DFT results

| Formula | System | Theory | Result |
|---|---|---|---|
| the gas-phase addition WOCl4 + BCl3 → W(BCl2O)Cl5 | - | ωB97X-D3(BJ) | B-Cl distance (broken bond, in the product) 5.40 Å; B-Cl Mayer bond order (broken bond, in the product) 0.00; W-Cl distance (new bond in the product) 2.27 Å; W-Cl Mayer bond order (new bond in the product) 1.23; B-O distance (new bond in the product) 1.36 Å; B-O Mayer bond order (new bond in the product) 1.16 |
| activated complex through which BCl₃ and AlI₃ exchange ligands in the gas phase to form BCl₂I and AlClI₂ | singlet path, step 2 of 2 | ωB97X-D3(BJ) | B-Cl distance (bond that the reaction breaks) 2.50 Å; B-Cl Mayer bond order (bond that the reaction breaks) 0.32; Al-I distance (bond that the reaction breaks) 2.68 Å; Al-I Mayer bond order (bond that the reaction breaks) 0.61; B-I distance (bond that the reaction forms) 2.22 Å; B-I Mayer bond order (bond that the reaction forms) 0.97 |
| addition MoO₂F₂(g) + BCl₃(g) → MoO(BCl₂O)ClF₂(g) | - | ωB97X-D3(BJ) | B-Cl distance (broken bond, in the product) 4.48 Å; B-Cl Mayer bond order (broken bond, in the product) 0.00; Mo-Cl distance (new bond in the product) 2.25 Å; Mo-Cl Mayer bond order (new bond in the product) 1.10; B-O distance (new bond in the product) 1.34 Å; B-O Mayer bond order (new bond in the product) 1.33 |
| gas-phase abstraction reaction of H atoms with BCl₃ to give BCl₂ and HCl | - | ωB97X-D3(BJ) | B-Cl distance (reacting bond in the first reactant) 1.74 Å; B-Cl Mayer bond order (reacting bond in the first reactant) 1.33; Hirshfeld charge on the B in the first reactant 0.16 e |
| gas-phase addition TS for MoOF₄ + BCl₃ → Mo(BCl₂O)ClF₄ | singlet path, step 1 of 2 | ωB97X-D3(BJ) | B-Cl distance (bond that the reaction breaks) 1.83 Å; B-Cl Mayer bond order (bond that the reaction breaks) 0.99; Mo-Cl distance (bond that the reaction forms) 2.75 Å; Mo-Cl Mayer bond order (bond that the reaction forms) 0.44; B-O distance (bond that the reaction forms) 2.00 Å; B-O Mayer bond order (bond that the reaction forms) 0.30 |
| prereaction complex for the ligand exchange PtCl₂(CO)₂(g) + BH₃(g) → PtHCl(CO)₂(g) + BH₂Cl(g) | singlet | ωB97X-D3(BJ) | B-Cl distance (bond that the reaction forms) 2.09 Å; B-Cl Mayer bond order (bond that the reaction forms) 0.56 |
| the gas-phase protolysis BBr3 + HCl → BBr2Cl + HBr | - | ωB97X-D3(BJ) | B-Cl distance (new bond in the first product) 1.73 Å; B-Cl Mayer bond order (new bond in the first product) 1.36; Hirshfeld charge on the B in the first product 0.11 e; H-Br distance (new bond in the second product) 1.42 Å; H-Br Mayer bond order (new bond in the second product) 0.99 |
| gaseous BCl(NMe2)⁺ | singlet, cation of: chloro(dimethylamido)boron | ωB97X-D3(BJ) | B-Cl distance 1.634 Å; B-N distance 1.318 Å; Cl-B-N angle 180 degrees |
| activated complex through which RhCl₃ and BH₃ exchange ligands in the gas phase to form RhHCl₂ and BH₂Cl | singlet path, step 1 of 2 | ωB97X-D3(BJ) | B-Cl distance (bond that the reaction forms) 1.91 Å; B-Cl Mayer bond order (bond that the reaction forms) 0.83 |
| activated complex through which BCl₃ and BH₃ exchange ligands in the gas phase to form BHCl₂ and BH₂Cl | singlet path, step 2 of 2 | ωB97X-D3(BJ) | B-Cl distance (bond that the reaction forms) 1.80 Å; B-Cl Mayer bond order (bond that the reaction forms) 1.08 |